Simulation summary

[HISS] an O vacancy near the interface of amorphous Al2O3 on SnO(001), 1.5 Å into the amorphous Al2O3 from interface 2, at a site bonded to 3 Al (remark: one site in one model; shallow levels aren't counted): sole stable charge state within the SnO band gap = 0.00 e